Simulation summary

We ran r²SCAN on the 197Au Mössbauer spectrum of Ca2AuZn [Amm2] and found that its quadrupole splitting (Au) is 1.94 mm/s, its field gradient Vzz (Au) is 17.1 ×10²¹ V/m² and its field gradient's asymmetry (Au) is 0.66.

When Ta3Mn4Al [P4/mmm] is calculated with r2SCAN+SOC, the orbital moments (spins along c, Al) is -0.004 μB and the orbital moments (spins along a, Al) is -0.005 μB.

When Fe3Pd3Pt2 [Pmmm] is calculated with r2SCAN+SOC, the orbital moments (spins along c, Pt) is 0.119 μB and the orbital moments (spins along b, Pt) is 0.103 μB.

When La2PtAgZn [P2_1/m] is calculated with r²SCAN, the field gradient Vzz (Pt) is 31.1 ×10²¹ V/m² and the field gradient's asymmetry (Pt) is 0.39.

When CuMnRhSe4 [Imma] is calculated with r2SCAN+SOC, the magnetic anisotropy constant is 0.22 MJ/m³, the magnetic anisotropy energy is 0.19 meV per magnetic atom, the magnetic anisotropy field is 2.1 T, the magnetic hardness parameter is 2.03 and the bound on the energy product is 13 kJ/m³.

We ran r2SCAN with HSE06 band edges on Nb on Zr's site in Bi2ZnZrO6 [R3] (in the growth that favours it most) and found that its formation energy with Fermi level in mid gap is -0.46 eV.

We ran r²SCAN on La4Au [I4/m] and found that its quadrupole coupling size (Au) is 110 MHz and its highest NQR line (Au) is 54.9 MHz.

When a nitrogen atom occupying an antimony lattice site in half-Heusler NbRuSb [F-43m] is calculated with HSE (remark: further charges may be stable), the transition level above valence band (+2/+1) is 0.08 eV, the transition level below conduction band (+2/+1) is 0.94 eV, the transition level above valence band (+1/0) is 0.09 eV, the transition level below conduction band (+1/0) is 0.93 eV, the transition level above valence band (0/-1) is 0.56 eV and the transition level below conduction band (0/-1) is 0.46 eV.

We ran HSE on an indium monovacancy in InAl3As4 [P-43m] and found that its transition level above valence band (-1/-2) is 0.98 eV, its transition level below conduction band (-1/-2) is 1.19 eV, its transition level above valence band (-2/-3) is 1.36 eV and its transition level below conduction band (-2/-3) is 0.82 eV.

When holes in 27R-carborundum [R3m] is calculated with r2SCAN+SOC, the Seebeck coefficient at 900 K (doping 1e+18 per cm³) is 741 μV/K, the Seebeck coefficient at 900 K (doping 1e+19 per cm³) is 542 μV/K, the Seebeck coefficient at 900 K (doping 1e+20 per cm³) is 346 μV/K and the Seebeck coefficient at 900 K (doping 1e+21 per cm³) is 159 μV/K.

When electrons in half-Heusler VCoSn [F-43m] is calculated with HSE06+SOC, the highest power factor over relaxation time (300 K) is 14 ×10¹⁰ W/(m K² s), the highest power factor over relaxation time (600 K) is 38 ×10¹⁰ W/(m K² s) and the highest power factor over relaxation time (900 K) is 59 ×10¹⁰ W/(m K² s).

We ran r²SCAN on MnOs2O8 [P-1] and found that its Neel temperature is 132 K, its mean field temperature is 178 K and its magnon bandwidth is 29 meV.